First-principles data

1. baddeleyite-type HfO2, substitutional aluminum on the hafnium site adjacent to substitutional tungsten on the hafnium site, charge 0, spin 1/2, about C1 symmetry, nucleus: Hf with 7 O at 2.02 to 2.24 Å, 3.38 Å from the atom with the most spin: DD-PBE0 on HSE06 geometries (remark: hardly checked against measurements for such a metal; the isotropic part lacks core polarization) ¹⁷⁷Hf isotropic hyperfine parameter a_iso 30.4 MHz, dipolar ¹⁷⁷Hf hyperfine coupling constant T (A∥ = a_iso + 2T) 1.07 MHz